Simulation summary

Task: estimate the r²SCAN+rVV10 result for monoclinic Cs₂Hg₃Ge₂Te₈ (C2).
Answer: average volume per atom 39 Å^3/atom